Simulation summary

Calculations on BaSrLuBiO6 (space group F-43m) with SevenNet-l3i5+D3(BJ) (machine-learned potential) (remark: doubtful: the cell and its end members may not have kept one structure) yield a mixing enthalpy with respect to Fm-3m Ba2LuBiO6 and Fm-3m Sr2LuBiO6 of 2.750 meV atom⁻¹.